{"formula": "CF2 adsorbed on Si(110), with one H on each top Si atom", "case": "coverage 0.80 per nm², intact", "xc": "r2SCAN+rVV10", "remark": "at best metastable, as a reacted form is lower in r2SCAN+rVV10; a bond of the surface opens", "vacuum level shift on adsorption [eV]": 0.28}